First-principles data

With r2SCAN with HSE06 band edges, we obtain for a Ba_Ga center in CuAu-I Ga0.5Al0.5As (an ordered alloy, with the pure elements as reservoirs) (remark: not converged with the cell's size; not checked against measurements) a formation energy with Fermi level in mid gap of 1.35 eV and a most stable charge with Fermi level in mid gap of -1 e.
With r2SCAN with HSE06 band edges, we obtain for an As_i center in α-gallium oxide (space group R-3c) (with the pure elements as reservoirs) (remark: a lower state may be missing; an unsure finite-size correction; not checked against measurements) a formation energy with Fermi level in mid gap of 3.15 eV and a most stable charge with Fermi level in mid gap of 3 e.